First-principles data

## Al at the Σ3(111)[1-10] coherent twin boundary in fcc Cu, solute coverage 1.51 atoms/nm²
DFT (r2SCAN) results
remark: this method missed its lab check; the solute's site lies off the boundary plane
lowest segregation energy E_seg,min with respect to the most stable solute site in bulk Cu (negative if bound): 0.00 eV